DFT results

Formula  System  Theory  Remark  Result
vapor-phase ligand metathesis of TaBr5 with AlI3 giving TaBr4I and AlBrI2  -  collision-limit rate theory on PW6B95-D3(BJ)//ωB97X-D3(BJ)  not checked against measurements; no saddle was found, and the real rate may be far lower  common logarithm of an upper bound on the second-order rate coefficient in cm³ molecule⁻¹ s⁻¹ at 100 °C in the infinite-pressure limit -9.9; common logarithm of an upper bound on the second-order rate coefficient in cm³ molecule⁻¹ s⁻¹ at 200 °C in the infinite-pressure limit -9.9; common logarithm of an upper bound on the second-order rate coefficient in cm³ molecule⁻¹ s⁻¹ at 300 °C in the infinite-pressure limit -9.8; common logarithm of an upper bound on the second-order rate coefficient in cm³ molecule⁻¹ s⁻¹ at 400 °C in the infinite-pressure limit -9.8
low-density non-crystalline InGaZnO4 (mass density 5.24 g/cm³)  O atom (bonded to 2 In and 1 Ga at 1.82 to 2.19 Å), sample 6, generated by quenching, no defect introduced  r2SCAN  such values missed their lab check; a learned potential made the glass  nuclear quadrupole coupling constant C_Q of ¹⁷O 3.54 MHz; asymmetry parameter of the nuclear quadrupole interaction 0.81